First-principles data

According to G0W0+BSE, MgSe (magnesium selenide) in I-43m, #217 has a median of the energy distribution of optical transitions of 6.766 eV.
According to r2SCAN+D3(BJ), Be1 Cd1 Ge1 O4 in I-4, #82 has an E_f of -2.06 eV atom⁻¹.
According to PBEsol, Lu4 O9 Sr3 in R3, #146 has an E_f of -3.31 eV atom⁻¹.
According to N12, Ag1 Al2 Au1 O4 in P-6m2, #187 has a V/N of 10.9 Å^3/atom.
According to r2SCAN, Co5SnAs2 in Immm has an electronic density of states near the Fermi level (within about 0.2 eV) of 0.592 states/eV per atom, a spin polarization P close to the Fermi level of -10.89 % and a maximum local spin moment of 1.411 Bohr magnetons.
According to HSE06, Al1 As1 P1 Tl1 in I4_1md, #109 (at the lattice parameters of ScAlPAs) has a computed electronic band gap of 0.00 eV.
According to r2SCAN, Bi4 Cu3 La3 in I-43d, #220 (+1% [110] uniaxial strain) has a V/N of 25.8 Å^3/atom.
According to PET-MAD-S 1.6 (machine-learned potential), Ca3Re2O7 in I4/mmm (remark: without LO-TO splitting) has a highest phonon wavenumber at q = 0 (without LO–TO splitting) of 751 cm^-1.
According to r2SCAN-L, Ta3Sn in Pm-3n (at 6 GPa) has an electronic density of states near the Fermi level (within about 0.2 eV) of 1.113 states/eV per atom.
According to rVV10, CSe2 (carbon diselenide) in Pa-3, #205 (at 0.5 GPa) has an enthalpy relative to the Cmce phase of 13.53 meV per atom.
At the PET-MAD-S 1.6 (machine-learned potential) level, Cs1 F6 Pt1 in R-3m, #166 (-2% [1-100] uniaxial strain) shows a V/N of 18.2 Å^3/atom.
According to HSE06+D3(BJ), CuZrF6 (copper(II) hexafluorozirconate) in R-3, #148 has a maximum local spin moment of 0.884 Bohr magnetons.
At the HSE06 level, Hg1 S4 Zn3 in P3m1, #156 (+2% biaxial strain parallel to (0001), zero out-of-plane strain) shows a computed electronic band gap of 1.84 eV.
According to r2SCAN+rVV10, Sc4 Sn1 Te7 in P-3m1, #164 has an E_f of -1.19 eV atom⁻¹.
At the PBEsol level, MnFeGe in P63/mmc shows a V/N of 11.7 Å^3/atom.
At the r2SCAN+D3(BJ) level, LiCaCl3 in Cmc21 shows an E_f of -2.47 eV atom⁻¹.
According to MACE-MPA-0 (machine-learned potential), Bi2 Na1 O6 Ta1 in R3, #146 (R3 configuration, 29% heteroatomic pairs) has an energy per atom referenced to the R3-ordered phase with 100% unlike pairs of 28.41 meV per atom.
According to PBEsol, Cs1 O4 Rb1 Re1 in I-4, #82 (remark: without LO-TO splitting) has a highest phonon wavenumber at q = 0 (without LO–TO splitting) of 885 cm^-1.
At the SOGGA level, K2NaUBr6 in Fm-3m (remark: doubtful: it includes the strain energy of another functional's geometry) shows an E_f of -1.47 eV atom⁻¹.
At the MACE-MPA-0 (machine-learned potential) level, Gd4BiSbO4 in P4/mmm shows a bulk elastic modulus of 73 GPa.
According to PBEsol, CrRuFeAl in F-43m has a lowest q = 0 optical phonon frequency ν_opt (minus sign if imaginary) of 218.6 cm^-1.
At the RPA@r2SCAN level, Pd2 Sb1 Sc1 in Immm, #71 shows an E_f of -0.91 eV atom⁻¹.
At the optPBE-vdW level, Al1 Cu5 Ni1 Ru1 in Pmm2, #25 (at 4 GPa) shows an electronic density of states near the Fermi level (within about 0.2 eV) of 0.774 states/eV per atom.
According to PBEsol, Np1 Pd2 Si2 in I4/mmm, #139 (under biaxial strain of +2.4% in the (110) plane) (remark: not the ground state) has a unit-cell parameter a of 4.010 angstrom, a c of 10.49 angstrom, a density of 9.976 g/cc, an average nearest-neighbor distance ⟨dNN⟩ of 2.529 angstrom, a smallest first-neighbour distance of silicon of 2.349 angstrom and a d_max from Si to its first coordination shell of 2.473 angstrom.